Simulation summary

At the PBEsol + a Boltzmann size-effect model level, half-Heusler MgPdSb (F-43m, cubic) (monocrystalline, zero surface specularity, mean over crystallographic orientations) (remark: not checked against measurements; its bulk resistivity comes from a calculation that missed its lab check) shows a resistivity of a 5 nm wide square wire at 295 K of 31.9 μΩ cm, a resistivity of a 10 nm wide square wire at 295 K of 20.7 μΩ cm, a resistivity of a 20 nm wide square wire at 295 K of 15.1 μΩ cm and a resistivity of a 50 nm wide square wire at 295 K of 11.8 μΩ cm.

At the r2SCAN + spin-orbit coupling + a Boltzmann size-effect model level, YNi2Si2 (I4/mmm) (averaged over orientations, single crystal with fully diffuse surfaces) (remark: not checked against measurements; its bulk resistivity comes from a calculation that missed its lab check) shows a resistivity of a 5 nm wide square wire at 295 K of 40.2 μΩ cm, a resistivity of a 10 nm wide square wire at 295 K of 29.0 μΩ cm, a resistivity of a 20 nm wide square wire at 295 K of 23.3 μΩ cm and a resistivity of a 50 nm wide square wire at 295 K of 20.0 μΩ cm.

According to r2SCAN + a Boltzmann size-effect model, CaNi<sub>2</sub>P<sub>2</sub> (I4/mmm, tetragonal) (single-crystalline, (101) top surface, I ∥ [010], specularity parameter p = 0 at all surfaces) (remark: not checked against measurements; its bulk resistivity comes from a calculation that missed its lab check) has a resistivity of a 5 nm wide square wire at 295 K of 48.9 μΩ cm, a resistivity of a 10 nm wide square wire at 295 K of 33.5 μΩ cm and a resistivity of a 20 nm wide square wire at 295 K of 25.6 μΩ cm.

According to r2SCAN + a Boltzmann size-effect model, Al3Ir (P63/mmc) ((10-11) top surface, current in that plane and perpendicular to [-12-10], single crystal with fully diffuse surfaces) (remark: not checked against measurements; its bulk resistivity comes from a calculation that missed its lab check; the lattice has imaginary phonons at 295 K in one or more functionals) has a resistivity of a 5 nm wide square wire at 295 K of 98.5 μΩ cm, a resistivity of a 10 nm wide square wire at 295 K of 69.1 μΩ cm and a resistivity of a 20 nm wide square wire at 295 K of 51.3 μΩ cm.

At the r2SCAN + a Boltzmann size-effect model level, Al<sub>5</sub>Ni<sub>2</sub>Zr (I4/mmm, tetragonal) (single-crystalline, (001) top surface, I ∥ [100], specularity parameter p = 0 at all surfaces) (remark: not checked against measurements; its bulk resistivity comes from a calculation that missed its lab check) shows a resistivity of a 5 nm wide square wire at 295 K of 34.1 μΩ cm, a resistivity of a 10 nm wide square wire at 295 K of 22.6 μΩ cm and a resistivity of a 20 nm wide square wire at 295 K of 16.7 μΩ cm.

According to r2SCAN + a Boltzmann size-effect model, W5Si3 (I4/mcm) ((101) top surface, current along [11-1], single crystal with fully diffuse surfaces) (remark: not checked against measurements; its bulk resistivity comes from a calculation that missed its lab check) has a resistivity of a 5 nm wide square wire at 295 K of 72.5 μΩ cm, a resistivity of a 10 nm wide square wire at 295 K of 58.7 μΩ cm and a resistivity of a 20 nm wide square wire at 295 K of 52.0 μΩ cm.

At the r2SCAN + a Boltzmann size-effect model level, AlB2-type magnesium diboride (single-crystalline, (0001) top surface, I ∥ [11-20], specularity parameter p = 0 at all surfaces) (remark: not checked against measurements; its bulk resistivity comes from a calculation that missed its lab check) shows a resistivity of a 5 nm wide square wire at 295 K of 23.9 μΩ cm, a resistivity of a 10 nm wide square wire at 295 K of 15.9 μΩ cm and a resistivity of a 20 nm wide square wire at 295 K of 11.3 μΩ cm.

At the r2SCAN + a Boltzmann size-effect model level, B<sub>2</sub>Co<sub>2</sub>Y (I4/mmm, tetragonal) ((111)-oriented single crystal, current in the (111) plane at 90° to [1-10], completely diffuse boundary scattering at the surfaces) (remark: not checked against measurements; its bulk resistivity comes from a calculation that missed its lab check) shows a resistivity of a 5 nm wide square wire at 295 K of 29.9 μΩ cm, a resistivity of a 10 nm wide square wire at 295 K of 20.0 μΩ cm and a resistivity of a 20 nm wide square wire at 295 K of 14.8 μΩ cm.